First-principles data

| Crystal | Space group | Functional | Volume [Å³ per atom] |
|---|---|---|---|
| hexagonal Ag5Si | P-62m | r2SCAN | 16.8 |